{"compound": "monoclinic ordered Hg₀.₅Cd₀.₅Se", "space_group": "Cm, monoclinic", "method": "GW (G0W0 from HSE06)", "theoretical Eg (direct) [eV]": 0.85, "QP weight at the VBM": 0.74, "QP weight at the CBM": 0.77, "theoretical band gap including spin-orbit coupling [eV]": 0.76, "theoretical spin-orbit-corrected direct band-gap energy [eV]": 0.76}
{"compound": "Y2Zn17", "space_group": "P63/mmc", "method": "r2SCAN meta-GGA", "bulk modulus [GPa]": 95}
{"compound": "monoclinic C₁₈H₂₄Br₄I₂S₈", "space_group": "C2/m, monoclinic", "method": "r2SCAN+rVV10", "energy above the convex hull [meV atom⁻¹]": 103, "cohesive energy of the solid [eV atom⁻¹]": 4.14, "ρ [g/cm3]": 2.31, "energy of formation including the spin-orbit interaction [eV atom⁻¹]": -0.060}
{"compound": "tetragonal Tl₂ZnMnBr₆", "space_group": "I4, tetragonal", "method": "r2SCAN+U+rVV10", "magnetic moment per atom [μB/atom]": 0.0}
{"compound": "ScHf4In5", "space_group": "P4/mmm", "method": "r2SCAN meta-GGA", "Sc-3d N(EF) per eV per Sc atom": 0.75, "Hf-5d N(EF) per eV per Hf atom": 0.83, "In-5s N(EF) per eV per In atom": 0.019, "In-5p N(EF) per eV per In atom": 0.18}
{"compound": "tetragonal ScRh₂B₂", "space_group": "I4/mmm, tetragonal", "method": "r2SCAN meta-GGA", "Fermi-level density of states [per eV per atom]": 0.36}
{"compound": "Y3Mg2Cu3", "space_group": "P63/mcm", "method": "r2SCAN meta-GGA", "electron occupation of the 4d subshell per yttrium atom": 2.4, "occupied Y 4d band center relative to the Fermi level [eV]": -1.67, "electron occupation of the 3d subshell per copper atom": 9.7, "occupied Cu 3d band center relative to the Fermi level [eV]": -3.25}
{"compound": "monoclinic BaReO₄F", "space_group": "C2/m, monoclinic", "method": "r2SCAN meta-GGA", "electron mass parallel to the b-axis [mₑ]": 3.1, "electron mass 8° off the a-axis [mₑ]": 3.1, "conduction-band effective mass at 8° from the normal to the (001) plane [mₑ]": 4.3}
{"compound": "tetragonal LaRhIrSnP", "space_group": "P4/nmm, tetragonal", "method": "r2SCAN meta-GGA", "Vzz(La) [×10²¹ V/m²]": 5.06, "ηQ(La)": 0.00, "magnitude of CQ(La) [MHz]": 25.2, "highest-frequency La NQR line [MHz]": 5.41, "Vzz(Rh) [×10²¹ V/m²]": -8.63, "ηQ(Rh)": 0.00}
{"compound": "tetragonal SrCa₂MgNi", "space_group": "P4/mmm, tetragonal", "method": "r2SCAN meta-GGA", "bulk modulus [GPa]": 28}
{"compound": "Y2Mg2Zn15", "space_group": "R-3m", "method": "r2SCAN meta-GGA", "enthalpy of formation [eV atom⁻¹]": -0.3}
{"compound": "orthorhombic K₂NaScO₃", "space_group": "Cmme, orthorhombic", "method": "r2SCAN shifted to the HSE06 gap", "real part of the refractive index for E ∥ a at 589 nm": 1.69, "n (E ∥ b, λ = 589 nm)": 1.73, "refractive index nc at 589 nm": 1.68}
{"compound": "tetragonal Y₂Pd₅Zn₂In", "space_group": "P4/mbm, tetragonal", "method": "r2SCAN meta-GGA", "unscreened plasma frequency [eV]": 3.79, "root-mean-square Fermi velocity [×10⁵ m/s]": 4.71, "interconnect figure of merit ρλ [×10⁻¹⁶ Ω m²]": 17.4, "minimum plasma frequency [eV]": 2.99, "highest plasma frequency ωp in any direction [eV]": 5.02, "ρ0λ along the best axis [×10⁻¹⁶ Ω m²]": 9.79}
{"compound": "monoclinic Mn₂Ge₃O₈", "space_group": "C2/m, monoclinic", "method": "r2SCAN+U", "AFM ordering temperature (TN) [K]": 9.4, "magnetic transition temperature (MFA) [K]": 17, "paramagnetic Curie temperature θp [K]": -5.8, "energy width of the spin-wave spectrum [meV]": 3.2, "highest magnon speed [km/s]": 0.89}
{"compound": "Sc8Zn2In", "space_group": "C2/m", "method": "r2SCAN meta-GGA", "unscreened plasma frequency [eV]": 1.81, "root-mean-square Fermi velocity [×10⁵ m/s]": 1.88, "interconnect figure of merit ρλ [×10⁻¹⁶ Ω m²]": 30.7, "minimum plasma frequency [eV]": 1.39, "highest plasma frequency ωp in any direction [eV]": 2.00, "ρ0λ along the best axis [×10⁻¹⁶ Ω m²]": 24.4}
{"compound": "V6Mo", "space_group": "R-3", "method": "r2SCAN meta-GGA", "electron occupation of the 3d subshell per vanadium atom": 4.0, "occupied V 3d band center relative to the Fermi level [eV]": -1.37, "electron occupation of the 4d subshell per molybdenum atom": 5.5, "occupied Mo 4d band center relative to the Fermi level [eV]": -2.30}